Simulation summary

With HSE06 ΔSCF on r2SCAN+rVV10 geometries, we obtain for a C atom (in C6H6N; bonded to 2 C and N) of the adsorbed product of the step OH* + aniline → NHPh* + H2O on a-SiO2 (4.1 OH/nm²) (adsorbate coverage of 0.69 per nm²) (remark: its lab check passed, but had no case like this; one small patch, and a learned potential made the glass; the surface is metastable, as it has a lower form; the product may have lower forms) a C 1s core ionization energy (relative to the vacuum level of the surface with no adsorbate, calibrated using one experimental peak) of 291.42 eV.